{"compound": "second transition state in the aqueous cleavage of the Mo-O bond of MoO2(OH)-OMoO2OH (a cluster model of MoO3) by acetic acid", "system": "3 further explicit waters, etchant at 1 mol/L, a path on which the metal first binds the new group; at this point: Mo-O forms", "method": "ωB97M-V/SMD//B3LYP-D4", "Wiberg bond index of the Mo–O bond to the leaving group": 1.01, "WBI of the forming Mo–O bond": 0.07}
{"compound": "transition state of neutral hydrolysis of the Mo-O bond in MoO2(OH)-OMoO2OH (MoO3 cluster) in aqueous solution", "system": "4 further explicit waters, in pure water, hydrolysis; at this point: Mo-O breaks", "method": "ωB97M-V/SMD//B3LYP-D4", "Wiberg bond index of the Mo–O bond to the leaving group": 0.04, "charge of the central Mo in Knizia's intrinsic atomic orbital scheme [e]": 1.93, "IAO partial charge of the leaving oxygen atom [e]": -0.76}